* stannite CuZn$_2$InSe$_4$: HSE06+D3(BJ)-ATM calculated maximum gap around the Fermi energy 1.450 eV, calculated E$_{LUMO}$ − E$_{HOMO}$ 1.450 eV
* Ta$_5$NbN$_6$ [P-62m, #189]: PET-MAD-S 1.6 (machine-learned potential) lowest optical phonon frequency at Γ (imaginary shown as negative) 152.8 cm⁻¹
* rock-salt ScN [Fm-3m]: HSE06 calculated min. direct gap 1.959 eV; vs measured: smallest direct gap 2.1 eV (rock-salt)
* SnHfGeSiO$_8$ [Pm, #6]: MACE-MPA-0+D3(BJ) (machine-learned potential) cell volume per atom 10.5 Å^3/atom
* MoSeTe [P-3m1, #164], freestanding sheet, 1 ML: HSE06@PBE (remark: doubtful) valence band maximum below the vacuum level 4.89 eV
* Nb$_2$GeS [Imm2, #44]: PBEsol mean magnitude of the group velocity on the Fermi surface 3.387 10⁵ m/s
* HfSnO$_4$ [Cmmm, #65]: PBEsol calculated min. direct gap 2.063 eV
* In$_2$GaAlN$_4$ [Pm, #6]: HSE06 (remark: doubtful: it includes the strain energy of another functional's geometry) formation energy referenced to the Pm phases of Ga$_3$AlN$_4$ and In$_3$AlN$_4$ -1.457 meV per atom
* FeCoPtNi [Pmmm]: PET-OMat-S (machine-learned potential) bulk modulus B 179 GPa
* MnFe$_2$Ni$_9$(0001) slab [P-3m1, #164], film 12.1 angstroms in thickness: PBEsol avg. NN distance r$_{NN}$ 2.442 Å, vertical distance between the film's topmost and bottommost nuclei 10.03 Å, shortest interatomic distance 2.423 Å
* Mo$_2$Ni$_3$P(10-10) slab [P6$_3$/mmc, #194], film 12.2 angstroms in thickness: LDA (remark: doubtful: it includes the strain energy of another functional's geometry) γ$_{surf}$ 3.16 J/m²
* AlIn$_3$GaP$_3$As$_2$ [Pm, #6]: MACE-MPA-0 (machine-learned potential) bulk modulus B 66 GPa
* Heusler ScCu2In [Fm-3m]: PBEsol average DOS within approximately ±0.4 eV of the Fermi level 0.360 states/eV per atom
* SiSn [P-6m2], (0001) surface, 21.1 Å film, hydrogen-capped: PET-OMAD-S (machine-learned potential) surface energy γ relative to the bulk crystal and gas-phase H$_2$ 0.423 J/m²
* Cd2Zn3S4Te [R3m]: PET-OMat-S (machine-learned potential) arithmetic mean of the Voigt and Reuss shear moduli 20.79 GPa, E$_{Hill}$ 55.22 GPa, C11 78.14 GPa, C12 39.82 GPa, C13 34.89 GPa, C33 109.4 GPa
* AgAuPdSn(100) slab [Pmn2$_1$, #31], film 9.4 angstroms in thickness: AM05 (remark: doubtful: it includes the strain energy of another functional's geometry) γ$_{surf}$ 0.96 J/m²